Computed values

| compound | space group | case | method | remark | result | experimental value |
|---|---|---|---|---|---|---|
| GdCoGe3 | I4mm | - | SevenNet-l3i5 (machine-learned potential) | - | bulk modulus 100 GPa | - |
| Nb$_2$MoReSe$_8$ | P3m1 | -2% (0001) biaxial strain | HSE | - | density of states within about 0.4 eV of the Fermi level 0.446 states/eV per atom | - |
| LaCo$_2$ | Fd$\bar{3}$m | NM calculation | LDA | doubtful: it includes the strain energy of another functional's geometry | energy relative to the ferromagnetic start 0.01 meV per Co atom | - |
| HfVW$_2$O$_{10}$ | Cm | - | GGA-PBEsol | - | density of states within about 0.4 eV of the Fermi level 0.214 states/eV per atom; spin polarisation near the Fermi level 29.00 %; largest spin moment on one atom 0.406 μB | - |
| Ti5Mg2 | C2/m | +0.75% uniaxial strain along [010] | MACE-MPA-0 (machine-learned potential) | - | volume 18.3 Å³/atom | - |
| TcCuF6 | R-3 | -1.5% biaxial strain in the (0001) plane | r²SCAN | - | energy relative to the unstrained cell 1.358 meV/atom; mean in-plane stress, positive in tension -0.882 GPa | - |
| cubic SrTiO$_3$ | - | - | HSE | - | calculated band gap 3.35 eV | band gap 3.2 eV (cubic perovskite) |
| LiGaSe$_2$ | Pccm | - | PET-OMat-S (machine-learned potential) | doubtful: it includes the strain energy of another functional's geometry | formation energy -0.81 eV/atom | - |